Computed values

Compound	Symmetry	Case	Method	Remark	Result
a-In-Zn-O (cation ratio In:Zn = 2:1)	-	In atom (bonded to 6 O at 2.10 to 2.24 Å), defect-free, melt-quenched sample 8	r2SCAN with semicore states	such values missed their lab check, which had only other elements; a learned potential made the glass	quadrupole coupling C_Q of ¹¹⁵In 194 MHz
HfS$_2$	No. 164	1T polytype, pulled in tension in the [2-1-10] direction, other stresses relaxed	r2SCAN+rVV10	-	gap between the layers (at 0% tensile strain) 3.000 Å; gap between the layers (at 1% tensile strain) 3.001 Å; gap between the layers (at 2.5% tensile strain) 3.004 Å; gap between the layers (at 5% tensile strain) 3.007 Å; gap between the layers (at 7.5% tensile strain) 3.005 Å; gap between the layers (at 10% tensile strain) 2.995 Å
α-cristobalite SiO$_2$(101) surface with 4.9 NH$_2$/nm²	-	reaction N-H* + GaMe3 → N-GaMe2* + CH4 (first ligand exchange), 1.63 nm² supercell	HSE06-D3(BJ)//r2SCAN+rVV10	the surface is metastable, as it has a lower form	computed gap of the thin slab with its surface states (before the step) 6.06 eV; highest occupied level of the slab (before the step, relative to vacuum) -6.69 eV; lowest unoccupied level of the slab (before the step, relative to vacuum) -0.64 eV; computed gap of the thin slab with its surface states (at the transition state) 5.14 eV; computed gap of the thin slab with its surface states (after the step, with any gaseous product gone) 5.77 eV; highest occupied level of the slab (after the step, with any gaseous product gone, relative to vacuum) -6.57 eV
initially bare Al(100), then modified (added F: 3.1 per nm²)	-	recoil ejection of AlF from the surface, kick along the outward normal to the group AlF as a whole, which has 3 Al-F bonds to the surface and whose Al lies 1.62 Å below the highest atom, 1.27 nm² cell at 0 K	r2SCAN molecular dynamics	not checked against measurements	outward kinetic energy left to the AlF3 once it has escaped (estimated after a recoil of 8.665 eV) 0.03 eV
OH-terminated a-Al$_2$O$_3$, reconstructed, then dosed with HCl at 3.6 nm⁻²	-	recoil ejection of Cl from the surface, kick along the outward normal to the Cl atom, which has no covalent bonds to the surface and is outermost, 1.11 nm² cell at 0 K, one trajectory after a recoil of 6.957 eV	r2SCAN molecular dynamics	a learned potential made the glass	greatest force pulling the Cl back 1.37 eV/Å; rise of the Cl at the greatest force 1.22 Å; angle of its flight from the normal (as the Cl comes clear) 18 degrees; kinetic energy of its lateral motion (as the Cl comes clear) 0.25 eV; kinetic energy of the slab (as the Cl comes clear) 0.20 eV; largest displacement in the slab (as the Cl comes clear) 1.09 Å
β-Si$_3$N$_4$(0001) (NH$_2$: 6.0/nm², NH: 6.0/nm²)	-	reaction Ta-N-H* + AlMe3 → Ta-N-AlMe2* + CH4 (next cycle's ligand exchange; following N-H* + TaCl5 → N-TaCl4* + HCl and then N-TaCl4* + NH3 → N-TaCl3(NH2)* + HCl and then N-TaCl3(NH2)* + NH3 → N-TaCl2(NH2)2* + HCl and then N-TaCl2(NH2)2* + NH3 → N-TaCl(NH2)3* + HCl and then N-TaCl(NH2)3* + NH3 → N-Ta(NH2)4* + HCl; the grafted Ta is bonded to one NH of the surface), 1.50 nm² supercell	HSE06-D3(BJ)//r2SCAN+rVV10	not checked against measurements	adsorption energy before reaction (negative if bound) -1.74 eV; reaction energy (from the separated reactants to the separated products) -2.31 eV; reaction energy (from the separated reactants to the separated products, at the best site found) -2.38 eV; reaction energy (from the separated reactants to the adsorbed products, before desorption) -2.42 eV; desorption energy of the gaseous product 0.11 eV
initially bare Au(111), after adsorbing 3.4 F per nm²	-	removal of one surface atom as AuF(g), 0.87 nm² cell	RPBE//r2SCAN+rVV10	not checked against measurements; an upper bound	removal energy (at the easiest site found, with any ligands taken from the surface) 1.95 eV
Si_C near the interface of 4H-SiC(11-20) capped with nitrided SiO$_2$	-	at a depth of 2.1 Å in the 4H-SiC from interface 2, site bound to 4 Si	r²SCAN	one site in one model; one charge is only metastable; the same calculation in HSE06 missed its lab check	transition level above valence band of 4H-SiC (+2/+1) -0.52 eV
w-AlN	-	magnesium incorporated on the aluminum sublattice next to interstitial hydrogen, μ$_{tot}$(q = -1) = 1 μB, μ$_{tot}$(q = -2) = 0 μB	DD-r2SCAN	one charge is never the lowest (negative U); the pair isn't bound at some charges; from an extrapolated curve; such barriers missed their lab check, and real ones can be far lower	classical capture barrier from the configuration-coordinate curves (hole capture at charge -2) 1.74 eV
a-In-Ga-O (cation ratio In:Ga = 1:5)	-	In atom (bonded to 5 O; 3.84 Å from the defect) at an O vacancy (charge +2; the missing O was bonded to 3 Ga; nearest metals Ga at 1.7 Å, Ga at 2.1 Å, Ga at 2.2 Å, Ga at 2.5 Å and Ga at 3.3 Å)	r²SCAN	such values missed their lab check, which had only other elements; a learned potential made the glass	quadrupole coupling C_Q of ¹¹⁵In -264 MHz; field-gradient asymmetry η 0.49
zinc blende CdS	-	rhenium incorporated on the cadmium sublattice	DD-RSH-CAM	-	distance from the Re atom to its nearest neighbour, S (charge 0) 2.50 Å; displacement of the Re atom from the lattice site (charge 0) 0.03 Å
[CuF(H$_2$O)$_5$]2+ in water	-	triplet state, octahedral geometry	B3LYP-D4/C-PCM with 12 explicit outer waters	a species often fell apart among outer waters	mean bond length from Cu to F 1.906 Å; mean bond length from Cu to water 2.007 Å; number of hydrogen bonds donated to the outer waters 10; number of hydrogen bonds accepted from the outer waters 2
[Cu(C$_{10}$H$_{12}$N$_2$O$_8$)(OH)]3- in aqueous media	-	distorted octahedral, doublet, ligand bound by 2 amine N and 3 carboxyl O; ligand, in any protonation state: ethylenediaminetetraacetate	ωB97M-V/SMD//B3LYP-D4 with no outer waters	-	HOMO energy -8.180 eV; LUMO energy (may be a diffuse state) 0.603 eV; continuum solvation energy -1476.0 kJ/mol; dipole moment (about the center of mass) 13.53 D
bare (0001)-oriented Ru	-	band of the bend of CH bonded to two C and Ru (the 7th highest in wavenumber of 7 such; one mode per cell) at the reacting site after the step C5H5* → C5H4* + H* (earlier: Cp is adsorbed alone), cell area 1.0 nm²	GGA-PBEsol	not checked against measurements; the product may have lower forms	infrared intensity (per cell, field normal to the surface) 0.0 km/mol
amorphous indium gallium zinc oxide with an atomic ratio of In:Ga:Zn = 2:1:2	-	O atom (bonded to 1 In, 1 Ga and 2 Zn; to 1 Ga and 2 Zn without the defect; 3.94 Å from the defect) at interstitial H (charge -1; as H on metal; nearest metals Zn at 1.7 Å, Ga at 2.0 Å, Zn at 2.0 Å, Ga at 3.1 Å and Zn at 3.2 Å)	r²SCAN	not checked against measurements; a learned potential made the glass; usually not the lowest form at this charge; without the cell's charged background, about 0.2 eV higher per unit of positive charge; with the core hole its sign may differ	initial-state O 1s binding-energy shift (relative to its element's mean in the defect-free film) -0.12 eV; initial-state O 1s binding-energy shift (relative to the same atom without the defect) -0.48 eV
ordered Hf$_{0.5}$Zr$_{0.5}$O$_2$	No. 7	silicon incorporated on the hafnium sublattice next to strontium incorporated on the hafnium sublattice, polar orthorhombic phase, Hf and Zr in alternate (001) planes, charge -1, spin 1/2, about C1 symmetry, nucleus: Sr with 8 O at 2.35 to 2.93 Å, part of the defect, 4.54 Å from the atom with the most spin	HSE	this charge is never the stable one	net spin on the atom (in its Voronoi cell) 0.005 electrons; net s spin on the atom (in its PAW sphere) 0.001 electrons; net p spin on the atom (in its PAW sphere) 0.002 electrons; net d spin on the atom (in its PAW sphere) 0.002 electrons; net f spin on the atom (in its PAW sphere) 0.001 electrons